Relaxed structures from a DFT study of interstitial H in amorphous In-Y oxide (In:Y = 5:1)

They can include metastable forms and reference structures, such as a clean host or a free molecule. Learned potentials proposed many of the starting structures, and made any amorphous part.

A periodic cell (HIn50O90Y10, charge +1), relaxed in r2SCAN:
151
Lattice="12.6432 0 0 0 12.6432 0 0 0 12.6432" pbc="T T T"
In 6.947 5.128 0.04
O 9.633 1.29 0.137
O 10.877 9.395 0.055
In 0.751 5.462 0.242
In 10.34 7.122 0.272
O 6.54 0.017 0.373
O 0.04 7.317 0.633
O 9.01 5.429 0.783
O 6.19 6.961 0.756
In 3.974 6.086 0.861
O 2.343 4.436 1.149
O 2.761 11.966 1.117
In 6.606 1.998 1.224
O 12.068 4.143 1.218
O 9.004 11.65 1.303
O 12.009 1.029 1.357
In 3.463 10.02 1.49
O 4.522 2.13 1.58
In 0.845 2.532 1.608
O 7.6 9.415 1.586
O 3.787 7.977 1.697
O 1.129 9.76 1.657
In 0.581 11.873 1.81
In 9.878 9.89 1.947
O 6.701 4.04 2.134
In 7.054 11.483 2.146
O 9.814 3.11 2.232
O 10.61 7.843 2.264
Y 9.993 0.828 2.436
O 5.007 11.256 2.513
In 6.779 7.805 2.566
In 0.262 8.101 2.605
In 3.772 0.408 2.737
O 7.668 0.96 2.665
O 11.338 11.319 2.717
In 8.539 4.719 2.787
O 1.656 0.865 2.854
O 4.176 5.513 3.002
In 5.234 3.647 3.534
O 0.922 3.321 3.612
Y 11.41 3.903 3.695
O 8.063 6.622 3.652
O 1.61 6.854 3.651
In 3.69 7.587 3.808
O 3.163 9.627 3.774
In 2.315 4.815 3.873
O 5.089 1.552 4.033
O 9.446 9.658 4.095
O 11.293 1.671 4.173
O 5.779 8.448 4.234
In 10.035 7.535 4.264
O 12.189 8.675 4.516
O 6.88 11.454 4.462
In 0.623 1.203 4.621
In 4.995 10.536 4.561
In 7.065 1.015 4.665
O 9.376 4.168 4.669
In 11.337 10.607 4.72
H 7.992 3.693 4.833
O 11.501 5.982 4.757
O 3.455 12.274 4.829
O 7.027 3.338 4.914
O 0.325 11.806 5.025
O 9.063 0.344 5.116
O 3.826 3.674 5.064
Y 2.066 10.596 5.444
O 4.253 6.807 5.713
In 0.469 7.042 5.778
In 8.458 10.938 5.782
O 1.738 5.26 5.876
Y 3.853 1.516 6.012
In 10.233 1.812 6.048
Y 6.854 7.292 5.985
O 9.216 6.865 6.106
O 11.688 3.5 6.151
O 1.475 1.588 6.443
In 10.217 5.035 6.459
O 1.725 8.563 6.529
O 4.206 10.107 6.466
O 6.294 1.355 6.576
O 10.42 10.479 6.61
O 7.899 9.133 6.667
In 3.941 5.015 6.795
In 6.958 3.322 7.097
In 1.027 3.721 7.144
O 6.198 5.253 7.148
O 9.06 3.151 7.324
In 3.724 8.12 7.285
In 9.822 8.355 7.482
O 1.786 11.355 7.539
O 11.852 7.733 7.589
O 3.235 3.226 7.671
O 5.789 8.08 7.729
O 10.871 0.947 7.894
O 8.033 11.666 7.857
O 4.286 0.457 7.977
In 0.547 0.393 8.142
In 3.707 11.116 8.267
In 6.479 0.312 8.421
O 1.191 5.555 8.427
Y 0.656 9.428 8.438
O 10.678 5.139 8.546
In 10.17 11.636 8.519
O 0.148 2.658 8.694
O 4.004 6.22 8.668
O 8.227 7.172 8.716
Y 7.141 9.508 8.823
O 5.955 2.637 8.908
O 12.202 11.293 8.912
In 10.712 2.908 8.995
O 2.984 9.194 8.953
In 6.124 6.44 9.098
O 9.501 9.633 9.101
In 3.808 1.949 9.354
O 5.516 11.085 9.354
In 12.225 6.332 9.507
O 1.805 0.835 9.831
In 2.596 5.462 10.011
In 9.116 5.808 10.012
O 0.228 8.236 10.243
O 7.235 0.731 10.366
In 7.323 2.882 10.413
O 9.291 3.569 10.363
O 5.897 8.15 10.42
O 7.101 5.172 10.501
In 0.95 2.728 10.642
O 3.054 3.466 10.564
O 10.082 11.863 10.785
O 0.716 4.858 10.943
Y 3.771 8.663 10.919
O 11.587 2.311 11.094
In 9.61 9.736 11.124
O 4.176 0.731 11.191
O 10.825 6.004 11.202
O 7.582 10.516 11.218
In 5.541 11.773 11.393
O 2.386 10.253 11.481
O 2.917 6.757 11.689
O 8.723 7.874 11.729
In 2.265 12.41 11.685
In 8.395 12.488 11.928
In 11.42 0.428 11.954
Y 0.431 9.374 12.114
In 6.82 8.738 12.246
O 0.268 11.7 12.274
O 7.588 3.096 12.439
O 4.973 9.96 12.407
O 1.761 1.882 12.484
O 4.937 4.577 12.454
In 3.601 2.986 12.575
Y 10.139 3.453 12.638

A periodic cell (HIn50O90Y10, charge +1), relaxed in HSE06:
151
Lattice="12.6432 0 0 0 12.6432 0 0 0 12.6432" pbc="T T T"
Y 10.13 3.42 0.005
In 6.948 5.131 0.038
O 10.88 9.405 0.041
O 9.634 1.277 0.14
In 0.713 5.437 0.247
O 6.549 0.014 0.35
In 10.322 7.131 0.258
O 0.038 7.298 0.634
O 9.02 5.404 0.761
O 6.212 6.964 0.776
In 3.968 6.116 0.865
O 2.352 4.515 1.131
O 2.741 11.949 1.133
In 6.575 1.994 1.223
O 12.063 4.096 1.19
O 9.003 11.649 1.316
O 11.994 0.988 1.359
O 4.502 2.081 1.523
In 3.466 10.02 1.49
In 0.804 2.49 1.618
O 7.581 9.43 1.597
O 3.783 7.985 1.715
O 1.12 9.742 1.657
In 0.571 11.846 1.804
In 9.882 9.893 1.945
In 7.048 11.492 2.129
O 9.83 3.097 2.241
O 6.703 4.022 2.155
O 10.602 7.846 2.243
Y 9.983 0.822 2.437
O 5.005 11.269 2.511
In 6.81 7.809 2.576
In 0.263 8.086 2.595
In 3.759 0.413 2.736
O 7.645 0.958 2.66
O 11.343 11.3 2.727
In 8.55 4.701 2.769
O 1.631 0.841 2.866
O 4.16 5.508 3.022
O 0.927 3.33 3.582
In 5.255 3.688 3.582
O 8.097 6.61 3.619
Y 11.411 3.88 3.735
O 1.611 6.86 3.661
In 3.692 7.586 3.817
O 3.18 9.628 3.789
In 2.309 4.821 3.901
O 5.073 1.591 4.017
O 9.455 9.646 4.088
O 11.292 1.651 4.191
In 10.042 7.523 4.246
O 5.79 8.421 4.238
O 12.165 8.64 4.494
In 5.007 10.526 4.547
O 6.877 11.453 4.464
In 0.608 1.158 4.631
In 7.04 1.015 4.658
O 9.372 4.173 4.657
In 11.347 10.572 4.718
H 7.981 3.702 4.837
O 11.497 5.974 4.761
O 3.47 12.292 4.827
O 7.026 3.351 4.931
O 0.333 11.763 5.029
O 9.03 0.37 5.127
O 3.833 3.696 5.092
Y 2.101 10.614 5.458
O 4.214 6.809 5.73
In 0.466 7.054 5.767
In 8.457 10.945 5.778
O 1.702 5.256 5.886
Y 3.851 1.532 6.017
Y 6.868 7.302 6.009
In 10.212 1.813 6.06
O 9.226 6.879 6.101
O 11.671 3.495 6.153
O 1.459 1.585 6.437
In 10.209 5.037 6.448
O 1.718 8.579 6.527
O 4.223 10.112 6.455
O 6.289 1.367 6.572
O 10.405 10.484 6.592
O 7.901 9.141 6.673
In 3.942 5.019 6.822
In 6.954 3.325 7.106
In 1.02 3.722 7.157
O 6.195 5.253 7.155
O 9.05 3.169 7.318
In 3.73 8.133 7.282
In 9.825 8.369 7.478
O 11.852 7.751 7.59
O 1.815 11.368 7.551
O 3.227 3.224 7.682
O 5.793 8.079 7.73
O 8.044 11.679 7.845
O 10.847 0.963 7.901
O 4.293 0.471 7.973
In 0.562 0.398 8.152
In 3.742 11.126 8.249
In 6.492 0.322 8.417
Y 0.675 9.445 8.43
O 10.69 5.136 8.528
O 1.196 5.542 8.455
In 10.168 11.639 8.508
O 0.145 2.659 8.701
O 4.012 6.212 8.677
O 8.232 7.162 8.714
Y 7.149 9.507 8.818
O 5.972 2.635 8.916
O 3.008 9.216 8.939
O 12.199 11.306 8.859
In 10.716 2.909 8.988
In 6.128 6.45 9.107
O 9.499 9.638 9.103
O 5.549 11.091 9.323
In 3.801 1.933 9.368
In 12.234 6.359 9.489
O 1.78 0.848 9.854
In 2.604 5.455 10.024
In 9.127 5.781 9.976
O 0.259 8.257 10.224
O 7.273 0.742 10.344
In 7.338 2.88 10.416
O 9.304 3.568 10.361
O 5.907 8.162 10.417
O 7.117 5.178 10.502
O 3.067 3.454 10.58
In 0.945 2.728 10.653
O 10.084 11.859 10.788
Y 3.775 8.674 10.904
O 0.725 4.852 10.956
O 4.159 0.613 11.119
O 11.589 2.293 11.102
O 10.816 6.093 11.148
In 9.601 9.743 11.125
O 7.578 10.525 11.227
In 5.562 11.739 11.379
O 2.382 10.232 11.505
O 2.971 6.771 11.655
In 2.271 12.392 11.693
O 8.711 7.918 11.77
In 8.396 12.493 11.921
In 11.419 0.415 11.953
Y 0.431 9.36 12.115
In 6.812 8.74 12.255
O 0.274 11.698 12.267
O 7.559 3.091 12.44
O 4.971 9.95 12.402
O 1.763 1.909 12.506
O 4.941 4.602 12.493
In 3.558 3.067 12.621

A periodic cell (HIn50O90Y10, charge -1), relaxed in r2SCAN:
151
Lattice="12.6432 0 0 0 12.6432 0 0 0 12.6432" pbc="T T T"
O 10.903 9.418 0.034
Y 10.071 3.396 0.084
In 7.016 5.054 0.066
O 9.616 1.221 0.177
In 0.732 5.439 0.26
O 9.101 5.387 0.339
In 10.348 7.12 0.253
O 6.518 12.62 0.343
O 0.065 7.31 0.641
O 6.219 6.902 0.68
In 4.026 6.078 0.859
O 2.337 4.431 1.149
O 2.742 11.975 1.114
In 6.582 1.97 1.173
O 12.026 4.114 1.216
O 8.972 11.595 1.315
O 11.987 1.004 1.365
In 3.468 10.014 1.463
O 4.497 2.119 1.571
In 0.815 2.51 1.617
O 7.534 9.349 1.64
O 1.179 9.746 1.601
O 4.036 7.997 1.758
In 0.575 11.862 1.802
In 9.861 9.86 1.952
O 6.709 4.004 2.074
In 7.021 11.442 2.131
O 9.682 3.045 2.327
O 10.679 7.888 2.26
Y 9.966 0.795 2.49
In 6.54 7.758 2.544
O 4.976 11.251 2.497
O 7.626 0.918 2.618
In 0.278 8.138 2.61
In 3.729 0.391 2.732
O 11.344 11.276 2.708
O 1.622 0.867 2.874
O 4.175 5.508 2.992
H 9.829 5.546 3.002
In 8.297 4.382 3.399
In 5.178 3.599 3.476
O 0.868 3.354 3.586
Y 11.343 3.965 3.643
O 1.635 6.833 3.584
O 3.117 9.626 3.737
O 7.678 6.538 3.793
In 3.668 7.599 3.846
In 2.298 4.803 3.866
O 5.034 1.493 4.005
In 9.786 7.256 4.069
O 9.499 9.52 4.099
O 11.29 1.709 4.157
O 5.714 8.523 4.27
O 6.866 11.454 4.446
O 0.028 8.93 4.538
In 7.054 1.047 4.609
In 4.948 10.567 4.557
In 0.581 1.233 4.651
In 11.348 10.551 4.71
O 6.92 3.382 4.75
O 11.558 6.095 4.808
O 3.402 12.234 4.822
O 9.066 0.355 5.047
O 3.766 3.643 5.029
O 9.549 3.871 5.043
O 0.269 11.851 5.069
Y 1.964 10.525 5.393
O 4.28 6.806 5.722
In 8.458 10.941 5.745
In 0.528 7.093 5.755
O 1.784 5.301 5.878
Y 6.818 7.291 5.935
Y 3.839 1.5 5.981
In 10.175 1.922 6.015
O 9.195 6.811 6.064
O 11.824 3.527 6.202
O 1.516 1.589 6.44
O 4.174 10.085 6.441
O 6.292 1.38 6.508
In 10.433 5.13 6.495
O 1.783 8.526 6.605
O 7.891 9.135 6.645
O 10.412 10.457 6.586
In 3.967 5.005 6.776
In 7.035 3.356 6.918
O 6.203 5.253 7.117
In 1.082 3.725 7.162
In 3.759 8.114 7.321
In 9.794 8.345 7.429
O 1.776 11.352 7.506
O 8.965 2.881 7.585
O 11.843 7.739 7.586
O 3.253 3.24 7.668
O 5.807 8.084 7.742
O 10.954 0.921 7.808
O 8.052 11.685 7.813
O 4.304 0.477 7.943
In 0.543 0.396 8.114
In 3.72 11.144 8.203
In 6.526 0.376 8.368
O 1.24 5.551 8.438
Y 0.694 9.456 8.436
In 10.19 11.646 8.474
O 10.704 5.109 8.558
O 0.166 2.656 8.712
O 4.027 6.221 8.688
O 8.27 7.174 8.736
O 5.973 2.631 8.838
Y 7.155 9.52 8.812
O 12.209 11.283 8.932
In 10.716 2.878 9.002
O 3.03 9.255 8.959
In 6.168 6.438 9.087
O 9.515 9.645 9.069
In 3.857 1.963 9.341
O 5.541 11.111 9.294
In 12.273 6.393 9.436
O 1.818 0.82 9.816
In 2.614 5.465 10.04
In 9.149 5.814 10.086
O 0.451 8.243 10.214
O 7.266 0.743 10.325
In 7.396 2.909 10.297
O 9.367 3.608 10.429
O 5.911 8.164 10.408
O 7.115 5.153 10.465
In 0.947 2.712 10.646
O 3.057 3.456 10.557
O 10.074 11.87 10.763
Y 3.78 8.664 10.9
O 0.725 4.847 10.962
O 10.91 6.373 11.022
O 11.587 2.275 11.108
In 9.624 9.746 11.098
O 4.184 0.72 11.171
O 7.575 10.525 11.194
In 5.551 11.76 11.334
O 2.419 10.254 11.522
O 2.962 6.761 11.724
In 2.271 12.411 11.672
O 8.723 7.953 11.767
In 8.376 12.484 11.907
In 11.406 0.404 11.964
Y 0.444 9.362 12.093
In 6.824 8.733 12.252
O 0.277 11.694 12.263
O 7.559 3.006 12.358
O 4.979 9.958 12.387
O 1.757 1.878 12.492
O 4.959 4.551 12.451
In 3.591 2.997 12.572

A periodic cell (HIn50O90Y10, charge -1), relaxed in HSE06:
151
Lattice="12.6432 0 0 0 12.6432 0 0 0 12.6432" pbc="T T T"
O 10.902 9.426 0.024
Y 10.051 3.385 0.088
In 7.012 5.068 0.075
O 9.615 1.217 0.179
In 10.328 7.126 0.238
In 0.691 5.414 0.264
O 9.098 5.383 0.328
O 6.528 12.625 0.322
O 0.067 7.294 0.641
O 6.225 6.922 0.723
In 4.004 6.104 0.852
O 2.351 4.518 1.121
O 2.723 11.968 1.128
In 6.56 1.972 1.172
O 12.02 4.073 1.205
O 8.972 11.597 1.335
O 11.973 0.967 1.37
O 4.485 2.091 1.525
In 3.455 10.018 1.454
In 0.778 2.469 1.629
O 7.531 9.367 1.641
O 1.153 9.744 1.61
O 3.921 7.995 1.726
In 0.561 11.841 1.8
In 9.873 9.864 1.953
O 6.714 3.998 2.094
In 7.016 11.455 2.115
O 10.668 7.879 2.24
O 9.693 3.034 2.332
Y 9.954 0.794 2.491
O 4.975 11.261 2.488
O 7.603 0.922 2.615
In 6.632 7.757 2.565
In 0.286 8.119 2.601
In 3.721 0.396 2.729
O 11.342 11.269 2.725
O 1.604 0.847 2.886
O 4.163 5.502 3.004
H 9.852 5.531 2.997
In 8.315 4.365 3.4
In 5.197 3.631 3.511
O 0.882 3.369 3.555
O 1.637 6.835 3.608
Y 11.353 3.951 3.66
O 3.133 9.623 3.747
O 7.72 6.531 3.815
In 3.679 7.594 3.825
In 2.3 4.811 3.898
O 5.016 1.525 3.992
In 9.82 7.251 4.074
O 9.515 9.498 4.09
O 11.299 1.699 4.167
O 5.718 8.496 4.243
O 6.863 11.45 4.447
O 0.007 8.895 4.522
In 4.955 10.556 4.537
In 7.033 1.047 4.605
In 0.572 1.189 4.661
In 11.356 10.521 4.71
O 6.936 3.382 4.759
O 11.565 6.088 4.819
O 3.42 12.241 4.82
O 9.568 3.873 5.036
O 9.04 0.381 5.051
O 3.78 3.661 5.052
O 0.281 11.811 5.07
Y 1.995 10.533 5.404
O 4.26 6.811 5.723
In 0.538 7.101 5.747
In 8.451 10.951 5.749
O 1.77 5.298 5.897
Y 6.834 7.291 5.947
Y 3.834 1.511 5.985
In 10.166 1.927 6.015
O 9.22 6.824 6.071
O 11.823 3.53 6.212
O 1.504 1.582 6.435
O 4.19 10.084 6.427
O 6.286 1.387 6.507
In 10.435 5.128 6.491
O 1.78 8.537 6.61
O 7.892 9.139 6.646
O 10.392 10.467 6.566
In 3.971 5.009 6.789
In 7.034 3.352 6.923
O 6.208 5.246 7.115
In 1.074 3.727 7.177
In 3.766 8.12 7.312
In 9.796 8.355 7.434
O 1.801 11.359 7.516
O 8.969 2.905 7.565
O 11.842 7.76 7.594
O 3.243 3.24 7.676
O 5.813 8.075 7.738
O 10.942 0.932 7.809
O 8.06 11.702 7.801
O 4.302 0.484 7.939
In 0.549 0.397 8.124
In 3.75 11.145 8.183
In 6.532 0.382 8.367
Y 0.711 9.467 8.434
O 10.71 5.11 8.55
O 1.229 5.546 8.467
In 10.188 11.648 8.46
O 0.16 2.659 8.722
O 4.034 6.205 8.677
O 8.272 7.166 8.739
O 5.98 2.621 8.849
Y 7.159 9.514 8.805
O 12.204 11.288 8.88
In 10.716 2.878 8.992
O 3.054 9.265 8.951
In 6.168 6.443 9.091
O 9.506 9.654 9.071
In 3.847 1.948 9.349
O 5.57 11.115 9.264
In 12.269 6.419 9.431
O 1.785 0.829 9.842
In 2.621 5.453 10.038
In 9.154 5.785 10.053
O 0.435 8.269 10.208
O 7.295 0.753 10.31
In 7.39 2.91 10.309
O 9.364 3.595 10.414
O 5.92 8.172 10.406
O 7.121 5.159 10.466
O 3.071 3.443 10.57
In 0.939 2.712 10.658
O 10.078 11.868 10.769
Y 3.788 8.675 10.894
O 0.736 4.838 10.975
O 10.886 6.4 10.997
O 4.165 0.611 11.102
O 11.586 2.266 11.118
In 9.617 9.755 11.099
O 7.574 10.535 11.202
In 5.572 11.732 11.321
O 2.414 10.231 11.557
O 3.017 6.767 11.661
In 2.272 12.395 11.679
O 8.716 7.991 11.801
In 8.38 12.494 11.9
In 11.403 0.401 11.964
Y 0.44 9.354 12.102
In 6.816 8.738 12.258
O 0.278 11.697 12.257
O 7.536 3.014 12.365
O 4.985 9.954 12.381
O 1.758 1.91 12.516
O 4.965 4.577 12.486
In 3.553 3.075 12.613

A periodic cell (HIn50O90Y10, charge +1), relaxed in r2SCAN:
151
Lattice="12.6432 0 0 0 12.6432 0 0 0 12.6432" pbc="T T T"
O 10.876 9.4 0.022
Y 10.066 3.459 0.092
In 6.997 5.076 0.102
O 9.624 1.281 0.2
In 0.725 5.432 0.223
In 10.333 7.132 0.227
O 6.532 12.636 0.349
O 9.069 5.427 0.459
O 0.041 7.3 0.609
In 3.983 6.067 0.817
O 6.194 6.938 0.761
O 2.316 4.394 1.117
O 2.758 11.943 1.126
In 6.596 1.98 1.175
O 12.033 4.127 1.242
O 8.988 11.638 1.29
O 12.003 1.038 1.391
In 3.459 9.991 1.448
O 4.512 2.123 1.58
In 0.864 2.527 1.6
O 3.677 7.939 1.633
O 7.637 9.351 1.584
O 1.105 9.764 1.656
In 0.576 11.87 1.831
In 9.878 9.888 1.919
O 6.691 4.017 2.1
In 7.053 11.448 2.119
O 10.604 7.849 2.227
O 9.691 3.165 2.379
Y 9.975 0.807 2.478
O 5.016 11.21 2.482
O 7.653 0.952 2.632
In 6.913 7.679 2.56
In 0.264 8.09 2.572
In 3.764 0.358 2.72
O 11.306 11.333 2.705
O 1.665 0.87 2.853
O 4.14 5.489 2.962
In 5.122 3.57 3.439
In 8.247 4.296 3.472
O 0.902 3.323 3.596
Y 11.409 3.912 3.639
O 1.61 6.862 3.646
O 8.106 6.448 3.71
In 3.733 7.56 3.745
O 3.195 9.59 3.749
In 2.288 4.814 3.862
O 5.032 1.485 4.003
O 9.444 9.651 4.074
O 11.307 1.685 4.172
In 10.029 7.538 4.21
O 5.838 8.389 4.171
O 6.893 11.455 4.43
O 12.195 8.673 4.488
In 5.027 10.492 4.529
In 7.034 1.042 4.616
In 0.615 1.203 4.615
O 11.544 5.997 4.653
In 11.34 10.602 4.698
O 6.852 3.374 4.783
O 3.462 12.223 4.812
O 0.356 11.78 4.929
O 3.754 3.641 5.03
O 9.04 0.435 5.123
O 9.57 3.914 5.072
Y 2.087 10.581 5.402
O 4.239 6.834 5.681
In 0.544 7.075 5.692
In 8.46 10.98 5.767
O 1.749 5.281 5.874
Y 3.83 1.478 5.977
In 10.201 1.979 6.014
Y 6.868 7.298 5.981
O 9.279 6.89 6.074
O 11.829 3.525 6.208
O 1.497 1.546 6.433
In 10.557 5.235 6.438
O 4.234 10.088 6.437
O 6.247 1.333 6.522
O 1.726 8.58 6.532
O 7.897 9.157 6.645
O 10.424 10.508 6.585
In 3.896 5.042 6.745
In 6.735 3.342 6.923
O 6.15 5.299 7.112
In 1.087 3.689 7.166
In 3.735 8.126 7.279
O 11.825 7.644 7.543
In 9.807 8.391 7.466
O 1.803 11.345 7.503
O 8.7 3.059 7.694
O 3.244 3.239 7.656
O 5.798 8.083 7.72
O 8.03 11.688 7.829
O 10.751 1.072 7.881
H 8.98 3.957 7.944
O 4.282 0.458 7.953
In 0.614 0.402 8.137
In 3.735 11.118 8.227
In 6.492 0.352 8.402
O 1.179 5.519 8.419
Y 0.662 9.47 8.393
O 10.609 5.024 8.515
In 10.149 11.713 8.491
O 3.978 6.237 8.645
O 0.216 2.582 8.723
O 8.239 7.183 8.693
Y 7.144 9.517 8.812
O 12.186 11.361 8.838
O 5.916 2.633 8.869
O 2.993 9.227 8.937
In 6.113 6.439 9.085
O 9.518 9.684 9.074
In 10.812 2.853 9.162
In 3.845 1.943 9.349
O 5.538 11.104 9.327
In 12.234 6.375 9.433
O 1.86 0.792 9.839
In 2.586 5.441 9.996
In 9.089 5.894 10.118
O 0.319 8.287 10.18
O 7.3 0.778 10.313
In 7.376 2.931 10.309
O 9.357 3.625 10.446
O 5.89 8.152 10.403
O 7.093 5.17 10.47
O 3.069 3.453 10.554
In 0.996 2.688 10.673
O 10.086 11.898 10.78
O 0.703 4.814 10.933
Y 3.757 8.64 10.898
O 10.9 6.249 11.043
In 9.603 9.771 11.101
O 4.204 0.721 11.202
O 11.623 2.293 11.15
O 7.573 10.531 11.209
In 5.545 11.739 11.375
O 2.408 10.231 11.534
O 2.92 6.727 11.653
O 8.712 7.904 11.663
In 2.287 12.391 11.696
In 8.385 12.527 11.907
In 11.411 0.419 12.01
Y 0.432 9.364 12.099
In 6.817 8.717 12.241
O 0.274 11.696 12.283
O 7.56 3.04 12.372
O 4.962 4.558 12.449
O 4.981 9.929 12.393
O 1.789 1.844 12.493
In 3.624 2.971 12.556

A periodic cell (HIn50O90Y10, charge +1), relaxed in HSE06:
151
Lattice="12.6432 0 0 0 12.6432 0 0 0 12.6432" pbc="T T T"
O 10.882 9.413 0.01
Y 10.051 3.439 0.097
In 7.001 5.078 0.102
O 9.626 1.271 0.202
In 0.686 5.402 0.241
In 10.318 7.143 0.198
O 6.544 12.639 0.328
O 9.085 5.417 0.392
O 0.035 7.278 0.606
In 3.978 6.096 0.826
O 6.226 6.94 0.778
O 2.322 4.462 1.11
O 2.744 11.931 1.146
In 6.574 1.978 1.171
O 12.026 4.08 1.236
O 8.988 11.639 1.309
O 11.99 0.999 1.39
In 3.466 9.993 1.444
O 4.5 2.108 1.553
In 0.83 2.484 1.615
O 7.619 9.364 1.598
O 3.702 7.953 1.657
O 1.096 9.744 1.655
In 0.566 11.843 1.82
In 9.877 9.888 1.916
O 6.691 4.004 2.111
In 7.049 11.459 2.106
O 10.59 7.846 2.201
O 9.695 3.166 2.388
Y 9.963 0.802 2.476
O 5.016 11.224 2.481
O 7.63 0.955 2.629
In 6.928 7.689 2.573
In 0.256 8.075 2.559
In 3.752 0.363 2.726
O 11.313 11.315 2.716
O 1.638 0.839 2.867
O 4.122 5.486 2.98
In 5.128 3.591 3.462
In 8.247 4.283 3.477
O 0.911 3.328 3.572
O 1.605 6.865 3.648
Y 11.415 3.888 3.665
O 8.127 6.436 3.684
In 3.73 7.56 3.758
O 3.21 9.592 3.763
In 2.282 4.818 3.891
O 5.013 1.51 3.996
O 9.453 9.633 4.065
O 11.309 1.668 4.182
In 10.034 7.525 4.191
O 5.845 8.363 4.184
O 6.889 11.453 4.433
O 12.17 8.638 4.466
In 5.037 10.484 4.516
In 7.012 1.044 4.613
In 0.598 1.152 4.628
O 11.54 5.983 4.655
In 11.345 10.568 4.695
O 6.852 3.38 4.788
O 3.472 12.237 4.815
O 0.356 11.738 4.959
O 9.012 0.456 5.12
O 3.76 3.659 5.051
O 9.574 3.905 5.068
Y 2.12 10.597 5.417
O 4.19 6.837 5.697
In 0.543 7.087 5.681
In 8.455 10.984 5.763
O 1.72 5.283 5.889
Y 3.826 1.492 5.984
In 10.182 1.978 6.015
Y 6.883 7.304 6.004
O 9.294 6.904 6.066
O 11.823 3.52 6.209
O 1.488 1.537 6.425
In 10.547 5.228 6.426
O 4.25 10.088 6.427
O 6.238 1.349 6.52
O 1.715 8.594 6.532
O 10.405 10.513 6.564
O 7.899 9.16 6.651
In 3.883 5.047 6.767
In 6.721 3.351 6.925
O 6.134 5.301 7.111
In 1.072 3.69 7.179
In 3.739 8.136 7.279
O 11.824 7.665 7.549
In 9.808 8.401 7.463
O 1.843 11.352 7.52
O 8.672 3.083 7.674
O 3.226 3.24 7.667
O 5.801 8.079 7.72
O 8.037 11.701 7.811
O 10.688 1.099 7.888
H 8.98 3.961 7.94
O 4.286 0.469 7.954
In 0.66 0.404 8.149
In 3.78 11.122 8.21
In 6.508 0.364 8.397
Y 0.685 9.495 8.387
O 10.604 5.011 8.495
O 1.175 5.502 8.457
In 10.147 11.723 8.473
O 0.216 2.566 8.727
O 3.978 6.23 8.654
O 8.244 7.176 8.69
Y 7.154 9.511 8.808
O 12.186 11.387 8.775
O 5.918 2.627 8.881
O 3.02 9.245 8.929
In 6.112 6.447 9.092
O 9.518 9.694 9.071
In 10.817 2.843 9.162
O 5.576 11.109 9.3
In 3.852 1.932 9.367
In 12.241 6.417 9.41
O 1.847 0.805 9.87
In 2.593 5.434 10.015
In 9.101 5.857 10.078
O 0.342 8.318 10.164
O 7.344 0.794 10.287
In 7.382 2.933 10.308
O 9.364 3.617 10.437
O 5.902 8.162 10.402
O 7.102 5.172 10.46
O 3.083 3.441 10.572
In 0.996 2.685 10.681
O 10.093 11.897 10.783
Y 3.768 8.651 10.886
O 0.719 4.801 10.96
O 10.885 6.327 10.982
O 4.197 0.611 11.144
O 11.627 2.278 11.15
In 9.602 9.782 11.097
O 7.575 10.543 11.218
In 5.569 11.703 11.364
O 2.974 6.744 11.628
O 2.413 10.211 11.569
O 8.708 7.949 11.691
In 2.3 12.378 11.71
In 8.389 12.537 11.896
In 11.413 0.411 12.007
Y 0.436 9.355 12.101
In 6.819 8.717 12.249
O 0.285 11.698 12.274
O 7.537 3.039 12.37
O 4.989 9.919 12.389
O 1.796 1.87 12.518
O 4.964 4.588 12.483
In 3.583 3.055 12.606
